At the r2SCAN+rVV10 level, AlCsAs2S5 [C2] shows a lowest zone-center optical phonon frequency of 36 1/cm and a highest Γ-point phonon frequency without LO–TO splitting of 460 1/cm.

According to r2SCAN+rVV10, PbCO3 [R3m] has a lowest zone-center optical phonon frequency of 94 1/cm and a highest Γ-point phonon frequency including LO–TO splitting of 1502 1/cm.